Interstitial Ge in diamond-cubic Ge (space group Fd-3m) (at the measured lattice, charge 0, atom: Ge with 5 Ge at 2.44 to 2.62 Å, bonded to the defect's own Ge) was studied in PBEsol ΔSCF on r2SCAN geometries (remark: such values missed their lab check; one k-point can split like atoms by about 0.3 eV), where its Ge 2p core-electron binding energy shift (ΔCEBE) relative to the pristine lattice equals 0.09 eV. Within harmonic transition-state theory on RPBE//rev-vdW-DF2, the reaction Ru(C6H6)(chd)* → Ru(cyclo[CCHCHCHCHCH])(chd)* + H* on Ru(0001) precovered with 10.1 H per nm² (1.59 nm² cell, chd: 1,3-cyclohexadiene) (remark: the search may have missed a lower arrangement of the layer; any barrier to entering the layer is left out; may be too fast, as any rise to the separated fragments isn't counted) is found to have a log10(sr) at 300 °C, with sr the reactive sticking coefficient without blocking by the layer of -12.7.